DFT results

DFT-PBE gives BiTaTe4 (Pmn21) (-1.6% biaxial strain in the (001) plane) a theoretical band gap Eg of 0.00 eV.

PW91+U gives CuAlSiSe4 (I-4) (-1.5% biaxial strain in the (001) plane) a theoretical band gap Eg of 2.06 eV.

MS2 predicts that NaAg (Fd-3m) (on the lattice of NaIn) has a theoretical band gap Eg of 0.00 eV.

DFT (LDA) predicts that WSTe (P-6m2) (remark: doubtful: the gap is so narrow that the bands may be crossed or inverted) has a theoretical band gap Eg of 0.06 eV.